First-principles data

triclinic CrMn2CuO6 [P1] was studied in r²SCAN+U, where its energy above hull equals 34 meV/atom and its density equals 5.40 g/cm³.

Within r²SCAN+rVV10, monoclinic LaAs3S6 [P21/m] is found to have a volume of 23.3 Å³ per atom.

YMg12 [I4/mmm] was studied in r2SCAN, where its states at the Fermi level per eV per atom of its element (Y 4d) equals 1.26.

Within r2SCAN, CuInZrSe3 [P21/m] is found to have an elastic constant (C11) of 45.7 GPa, an elastic constant (C12) of 21.4 GPa, an elastic constant (C13) of 28.0 GPa, an elastic constant (C22) of 92.5 GPa, an elastic constant (C23) of 19.9 GPa and an elastic constant (C33) of 64.8 GPa.

La4PNS2 [P2/m] was studied in r2SCAN, where its computed band gap equals 0.00 eV.

Within r²SCAN+rVV10, monoclinic HfPu2K3Se6 [C2/m] is found to have a site moments (Pu) of 5.06 μB and a site moments (Hf) of 0.14 μB.

tetragonal InIr4Y2Si3 [P-4m2] was studied in r2SCAN, where its colour CIELAB (L*) equals 76, its colour CIELAB (a*) equals 0.00, its colour CIELAB (b*) equals 1 and its colour CIELAB (C*) equals 1.

Within HSE06, triclinic VTaCa2O6 [P-1] is found to have a computed band gap of 2.38 eV.

cubic NpGdRa2O6 [Fm-3m] was studied in r²SCAN shifted to the HSE06 gap, where its onset of direct absorption at 10 per μm equals 5.25 eV, its direct absorption at 589 nm equals 0.00 per μm and its efficiency of an ideal solar cell 0.5 μm thick by direct absorption equals 1.1 %.

orthorhombic RuMg4La [Pmma] was studied in r2SCAN, where its states at the Fermi level per eV per atom of its element (La 5d) equals 0.97, its states at the Fermi level per eV per atom of its element (La 4f) equals 0.11 and its states at the Fermi level per eV per atom of its element (Ru 4d) equals 0.65.

triclinic C8H8ClNO6 [P-1] was studied in HSE06, where its computed band gap equals 3.55 eV.

Within r2SCAN, tetragonal BiPt5Pd [P4/mmm] is found to have an interband ε2 (3 eV) of 13 and an interband ε2 (5 eV) of 5.7.